Simulation summary

Compound  Theory  E_rel (start = 0) [eV]
Si: silicon with 1 C, 1 F and 1 H added, and 2 Si removed, structure a05527  Ours   (PBEsol)  -0.18
HfO2: the (−111) surface of monoclinic HfO2 with 1 O and 4 H added, structure fc79c0  Ours   (PBEsol)  -2.42
SiO2: α-quartz with 2 F and 2 H added, and 1 O removed, in charge state +2, structure a57345  Ours   (PBEsol)  -1.12